At the SevenNet-0 (machine-learned potential) level, Mg2ZnO3 (P-3m1, #164) (uniaxial strain ∥ [0001]: -3%, transverse dimensions constant) shows an energy relative to the unstrained cell of 7.795 meV/atom and a uniaxial stress, positive in tension of -8.604 GPa.